Calculated properties

Within PBEsol, ScWC2 (P6_3/mmc) is found to have a lowest plasma frequency of any direction of 3.25 eV, a highest plasma frequency of any direction of 4.67 eV, a root-mean-square Fermi velocity of 3.23 10⁵ m/s, a resistivity times mean free path of 9.5 10⁻¹⁶ Ω m², a resistivity times mean free path, along the best axis of 7.6 10⁻¹⁶ Ω m² and a resistivity times mean free path, along the worst axis of 18.4 10⁻¹⁶ Ω m².